First-principles data

Q: What does PET-OMat-S (machine-learned potential) give for IrRuSc$_4$ (I422) (at 4 gigapascals)?
A: The c$_{44}$ is 16.48 GPa, the polycrystalline Poisson's ratio ν (Hill average) is 0.381, the speed of sound (longitudinal, polycrystalline) is 4.724 km/s, the aggregate shear-wave velocity V$_S$ is 2.074 km/s and the θ$_D$ from elastic constants is 259.5 K.

Task: estimate the MACE-MPA-0 (machine-learned potential) result for CGaMoZr (P3m1).
Answer: c$_{44}$ 72.14 GPa, polycrystalline Poisson's ratio ν (Hill average) 0.283, speed of sound (longitudinal, polycrystalline) 5.300 km/s, aggregate shear-wave velocity V$_S$ 2.914 km/s and θ$_D$ from elastic constants 393.1 K

Task: estimate the EAM (force field) result for AgCu$_2$ (I4/mmm).
Answer: c$_{44}$ 61.08 GPa, polycrystalline Poisson's ratio ν (Hill average) 0.401, speed of sound (longitudinal, polycrystalline) 4.048 km/s, aggregate shear-wave velocity V$_S$ 1.647 km/s and θ$_D$ from elastic constants 230.2 K

Q: What does PET-OMAD-S (machine-learned potential) give for TaZrInAl (P4mm)?
A: The c$_{44}$ is 92.08 GPa, the polycrystalline Poisson's ratio ν (Hill average) is 0.313, the speed of sound (longitudinal, polycrystalline) is 4.607 km/s, the aggregate shear-wave velocity V$_S$ is 2.403 km/s and the θ$_D$ from elastic constants is 301.7 K.

Q: What does EAM (force field) give for Co$_2$Cu$_2$Ni (R$\bar{3}$m)?
A: The c$_{44}$ is 53.04 GPa, the polycrystalline Poisson's ratio ν (Hill average) is 0.312, the speed of sound (longitudinal, polycrystalline) is 5.124 km/s, the aggregate shear-wave velocity V$_S$ is 2.676 km/s and the θ$_D$ from elastic constants is 396.4 K.

Task: estimate the r2SCAN result for PbY$_2$Zn$_2$ (P4/mbm).
Answer: c$_{44}$ 50.97 GPa, polycrystalline Poisson's ratio ν (Hill average) 0.240, speed of sound (longitudinal, polycrystalline) 4.105 km/s, aggregate shear-wave velocity V$_S$ 2.402 km/s and θ$_D$ from elastic constants 278.0 K

Q: What does MACE-MPA-0 (machine-learned potential) give for BaCa$_2$Cu$_2$In$_2$ (R$\bar{3}$m) (remark: doubtful: it relaxed to a cell whose proportions differ from the given one's by over 8%)?
A: The c$_{44}$ is 19.13 GPa, the polycrystalline Poisson's ratio ν (Hill average) is 0.275, the speed of sound (longitudinal, polycrystalline) is 3.406 km/s, the aggregate shear-wave velocity V$_S$ is 1.897 km/s and the θ$_D$ from elastic constants is 204.2 K.

Q: What does PET-OMat-S (machine-learned potential) give for CuIrMg$_2$O$_6$ (R3)?
A: The c$_{44}$ is 48.56 GPa, the polycrystalline Poisson's ratio ν (Hill average) is 0.333, the speed of sound (longitudinal, polycrystalline) is 5.785 km/s, the aggregate shear-wave velocity V$_S$ is 2.893 km/s and the θ$_D$ from elastic constants is 440.3 K.

Task: estimate the MACE-MPA-0 (machine-learned potential) result for CoHf$_8$Pd$_3$ (P4/mmm).
Answer: c$_{44}$ 69.36 GPa, polycrystalline Poisson's ratio ν (Hill average) 0.328, speed of sound (longitudinal, polycrystalline) 3.986 km/s, aggregate shear-wave velocity V$_S$ 2.018 km/s and θ$_D$ from elastic constants 252.1 K

Task: estimate the PET-OMat-S (machine-learned potential) result for CuFe$_4$Ta$_5$ (P4/mmm).
Answer: c$_{44}$ 60.89 GPa, polycrystalline Poisson's ratio ν (Hill average) 0.375, speed of sound (longitudinal, polycrystalline) 4.411 km/s, aggregate shear-wave velocity V$_S$ 1.975 km/s and θ$_D$ from elastic constants 272.0 K

Task: estimate the PET-OMat-S (machine-learned potential) result for CuGa$_2$Sc$_4$Zn (R$\bar{3}$m).
Answer: c$_{44}$ 34.86 GPa, polycrystalline Poisson's ratio ν (Hill average) 0.288, speed of sound (longitudinal, polycrystalline) 5.176 km/s, aggregate shear-wave velocity V$_S$ 2.825 km/s and θ$_D$ from elastic constants 354.8 K

Task: estimate the MACE-MPA-0 (machine-learned potential) result for AsHf$_4$SSi$_2$ (P$\bar{6}$m2).
Answer: c$_{44}$ 101.7 GPa, polycrystalline Poisson's ratio ν (Hill average) 0.262, speed of sound (longitudinal, polycrystalline) 4.560 km/s, aggregate shear-wave velocity V$_S$ 2.589 km/s and θ$_D$ from elastic constants 321.2 K

Q: What does SevenNet-0 (machine-learned potential) give for Al$_3$Co$_2$Nb (P4/mmm)?
A: The c$_{44}$ is 71.26 GPa, the polycrystalline Poisson's ratio ν (Hill average) is 0.395, the speed of sound (longitudinal, polycrystalline) is 6.540 km/s, the aggregate shear-wave velocity V$_S$ is 2.726 km/s and the θ$_D$ from elastic constants is 386.2 K.

Q: What does PET-MAD-S 1.6 (machine-learned potential) give for Au$_5$Cd$_4$ (I4/mmm)?
A: The c$_{44}$ is 11.78 GPa, the polycrystalline Poisson's ratio ν (Hill average) is 0.442, the speed of sound (longitudinal, polycrystalline) is 2.773 km/s, the aggregate shear-wave velocity V$_S$ is 0.897 km/s and the θ$_D$ from elastic constants is 114.3 K.

Experiment gives VC0.5 (alloy, orthorhombic, Pbcn) a Debye temperature of 490 K (calorimetric).
Task: estimate the PET-OMAD-S (machine-learned potential) result for V2C (I4/mcm).
Answer: c$_{44}$ 159.9 GPa, polycrystalline Poisson's ratio ν (Hill average) 0.252, speed of sound (longitudinal, polycrystalline) 8.664 km/s, aggregate shear-wave velocity V$_S$ 4.991 km/s and θ$_D$ from elastic constants 775.6 K

Task: estimate the PET-OMat-S (machine-learned potential) result for Co$_2$LiSc$_4$ (R$\bar{3}$m) (in the LiSc$_4$Ir$_2$ lattice).
Answer: c$_{44}$ 27.64 GPa, polycrystalline Poisson's ratio ν (Hill average) 0.406, speed of sound (longitudinal, polycrystalline) 4.342 km/s, aggregate shear-wave velocity V$_S$ 1.729 km/s and θ$_D$ from elastic constants 217.4 K

Task: estimate the PET-OMat-S (machine-learned potential) result for Co$_4$Ge$_3$Hf (I4/mmm).
Answer: c$_{44}$ 46.16 GPa, polycrystalline Poisson's ratio ν (Hill average) 0.372, speed of sound (longitudinal, polycrystalline) 4.724 km/s, aggregate shear-wave velocity V$_S$ 2.132 km/s and θ$_D$ from elastic constants 304.3 K

Experiment gives Mn3Sn (phase not stated) an ordered moment of 3 μB (for Mn, approximate, non-collinear 120 degree order).
Q: What does r2SCAN give for Mn$_3$Sn (Pm$\bar{3}$n) (remark: not the ground state)?
A: The c$_{44}$ is 42.71 GPa, the highest spin moment of any atom is 3.829 Bohr magnetons, the polycrystalline Poisson's ratio ν (Hill average) is 0.250, the speed of sound (longitudinal, polycrystalline) is 4.806 km/s, the aggregate shear-wave velocity V$_S$ is 2.775 km/s and the θ$_D$ from elastic constants is 357.7 K.

Task: estimate the MACE-MPA-0 (machine-learned potential) result for Al$_2$CdO$_4$ (P$\bar{4}$2m).
Answer: c$_{44}$ 36.47 GPa and polycrystalline Poisson's ratio ν (Hill average) 0.325

Task: estimate the PET-OMat-S (machine-learned potential) result for IrPt4Ag3 (P3m1).
Answer: c$_{44}$ 27.26 GPa, polycrystalline Poisson's ratio ν (Hill average) 0.381, speed of sound (longitudinal, polycrystalline) 3.724 km/s, aggregate shear-wave velocity V$_S$ 1.631 km/s and θ$_D$ from elastic constants 217.1 K

Task: estimate the MACE-MPA-0 (machine-learned potential) result for CaLa$_2$O$_6$Zr (R$\bar{3}$).
Answer: c$_{44}$ 44.26 GPa, polycrystalline Poisson's ratio ν (Hill average) 0.246, speed of sound (longitudinal, polycrystalline) 5.346 km/s, aggregate shear-wave velocity V$_S$ 3.103 km/s and θ$_D$ from elastic constants 411.6 K

Q: What does MACE-MPA-0 (machine-learned potential) give for Co4EuSb3 (P4/mmm)?
A: The c$_{44}$ is 37.64 GPa, the polycrystalline Poisson's ratio ν (Hill average) is 0.338, the speed of sound (longitudinal, polycrystalline) is 3.662 km/s, the aggregate shear-wave velocity V$_S$ is 1.811 km/s and the θ$_D$ from elastic constants is 227.1 K.

Task: estimate the MACE-MPA-0 (machine-learned potential) result for CuPd$_2$Sc$_3$ (P$\bar{3}$m1) (in the Sc$_3$Au$_2$Cu lattice).
Answer: c$_{44}$ 32.22 GPa, polycrystalline Poisson's ratio ν (Hill average) 0.297, speed of sound (longitudinal, polycrystalline) 4.363 km/s, aggregate shear-wave velocity V$_S$ 2.345 km/s and θ$_D$ from elastic constants 291.9 K

Task: estimate the MACE-MPA-0 (machine-learned potential) result for Ca$_2$Pt$_3$Rh (R$\bar{3}$m).
Answer: c$_{44}$ 50.58 GPa, polycrystalline Poisson's ratio ν (Hill average) 0.302, speed of sound (longitudinal, polycrystalline) 4.158 km/s, aggregate shear-wave velocity V$_S$ 2.216 km/s and θ$_D$ from elastic constants 277.6 K